Computed values

GeI₃Tl in R3m, +1.6% uniaxial strain along [0001], other dimensions held; DFT-r2SCAN; avg. NN distance rNN 2.888 Å; shortest center-to-vertex distance in the Ge coordination polyhedron 2.747 Å; longest Ge bond length in the first coordination shell 3.371 Å
Si₄TaZr in F222, on the lattice of TiTaSi4; DFT-PBEsol; avg. NN distance rNN 2.529 Å; average of the 14 shortest interatomic distances from the Zr site 2.829 Å
As4S3Se3, sheet, +2% biaxial strain in its plane; DFT-PBE; avg. NN distance rNN 2.433 Å; z_max − z_min of the atomic positions 5.577 Å; shortest center-to-vertex distance in the S coordination polyhedron 2.253 Å; longest S bond length in the first coordination shell 2.551 Å
Cr3Si-type NiV₃, on the lattice of V3Pt; DFT-PBEsol; avg. NN distance rNN 2.447 Å; average of the 12 shortest interatomic distances from the Ni site 2.658 Å
InLaPtSi₂ in Pmm2, +2% uniaxial strain along [100], other dimensions held; DFT-PBE; avg. NN distance rNN 2.683 Å; shortest center-to-vertex distance in the Si coordination polyhedron 2.441 Å; longest Si bond length in the first coordination shell 2.732 Å
Ni3Al4 in C2/m, +1.5% shear strain between [001] and [010]; DFT-PBEsol; avg. NN distance rNN 2.390 Å; shortest center-to-vertex distance in the Al coordination polyhedron 2.375 Å; longest Al bond length in the first coordination shell 2.494 Å
thallium(I) oxide, two-dimensional (2D) nanosheet, -1.5% biaxial strain in its plane; DFT-r2SCAN; avg. NN distance rNN 2.527 Å; z_max − z_min of the atomic positions 3.079 Å; shortest center-to-vertex distance in the Tl coordination polyhedron 2.527 Å; longest Tl bond length in the first coordination shell 2.527 Å
ordered AgGaS₀.₅Se₁.₅ in P3m1, on the lattice of In2Ga2SSe3; PBE+D3(BJ); avg. NN distance rNN 2.474 Å; average of the 4 shortest interatomic distances from the Ag site 2.578 Å
gaspéite (nickel carbonate), +2% uniaxial strain along [11-20], other dimensions held; DFT-r2SCAN; avg. NN distance rNN 1.447 Å; shortest center-to-vertex distance in the O coordination polyhedron 1.292 Å; longest O bond length in the first coordination shell 1.293 Å
O₆Sc₂SiZn in P2₁/c, +0.75% shear strain between [100] and [010]; DFT-PBEsol; avg. NN distance rNN 1.871 Å; shortest center-to-vertex distance in the O coordination polyhedron 1.768 Å; longest O bond length in the first coordination shell 1.817 Å
ordered Ba₀.₅Sr₀.₅NbO₃ in P4/mmm, +3% biaxial strain in the (100) plane, other dimensions held; DFT-PBE; avg. NN distance rNN 2.245 Å; shortest center-to-vertex distance in the O coordination polyhedron 2.049 Å; longest O bond length in the first coordination shell 2.141 Å
PtPdSe3S in P21, +3% uniaxial strain along [010], other dimensions held; rev-vdW-DF2; avg. NN distance rNN 2.386 Å; shortest center-to-vertex distance in the Pd coordination polyhedron 2.441 Å; longest Pd bond length in the first coordination shell 2.482 Å
ordered Sn₀.₁₂₅Si₀.₈₇₅C in R3m, +1.2% shear strain between [0001] and [1-100]; DFT-PBEsol; avg. NN distance rNN 1.894 Å; shortest center-to-vertex distance in the C coordination polyhedron 1.841 Å; longest C bond length in the first coordination shell 2.045 Å
GeN₄OSeSi₃ in P1, +1.5% biaxial strain in the (100) plane, other dimensions held; DFT-r2SCAN; avg. NN distance rNN 1.777 Å; shortest center-to-vertex distance in the Se coordination polyhedron 2.248 Å; longest Se bond length in the first coordination shell 2.291 Å
Se₄TaW, two-dimensional (2D) nanosheet, on the lattice of TaWS4; DFT-PBEsol; avg. NN distance rNN 2.531 Å; z_max − z_min of the atomic positions 3.527 Å; average of the 3 shortest interatomic distances from the Se site 2.542 Å
SrPb2Zr2Nb2O12 in R-3m, on the lattice of Ba2SrZr2Nb2O12; DFT-PBEsol; avg. NN distance rNN 2.138 Å; average of the 12 shortest interatomic distances from the Pb site 2.888 Å
GeSSe, two-dimensional (2D) nanosheet, on the lattice of SnSSe; DFT-PBE; avg. NN distance rNN 2.563 Å; z_max − z_min of the atomic positions 2.950 Å; average of the 6 shortest interatomic distances from the Ge site 2.585 Å
alpha-BaO₈P₂Sn, +2.4% uniaxial strain along [001], other dimensions held; DFT-PBEsol; avg. NN distance rNN 1.686 Å; shortest center-to-vertex distance in the Sn coordination polyhedron 2.007 Å; longest Sn bond length in the first coordination shell 2.073 Å
Ti5RuAlC3 in R3m, +3% uniaxial strain along [0001], other dimensions held; DFT (LDA); avg. NN distance rNN 2.226 Å; shortest center-to-vertex distance in the Al coordination polyhedron 2.921 Å; longest Al bond length in the first coordination shell 2.995 Å
N₂VW in Pmm2, on the lattice of NbVN2; DFT-r2SCAN; avg. NN distance rNN 2.141 Å; average of the 6 shortest interatomic distances from the W site 2.163 Å
AlN₂Y in P4/mmm, on the lattice of YScN2; DFT-PBEsol; avg. NN distance rNN 2.337 Å; average of the 6 shortest interatomic distances from the Al site 2.342 Å
Cd₆Se₅Te in R3, +3% uniaxial strain along [0001], other dimensions held; DFT-PBEsol; avg. NN distance rNN 2.674 Å; shortest center-to-vertex distance in the Te coordination polyhedron 2.804 Å; longest Te bond length in the first coordination shell 2.821 Å
MoSSe, two-dimensional (2D) nanosheet, +2% biaxial strain in its plane; DFT-r2SCAN; avg. NN distance rNN 2.467 Å; z_max − z_min of the atomic positions 3.165 Å; shortest center-to-vertex distance in the S coordination polyhedron 2.431 Å; longest S bond length in the first coordination shell 2.431 Å
BiSbTe₃, two-dimensional (2D) nanosheet; DFT-PBEsol; avg. NN distance rNN 3.039 Å; z_max − z_min of the atomic positions 7.427 Å; cell parameter a 4.293 Å; average of the 6 shortest interatomic distances from the Bi site 3.131 Å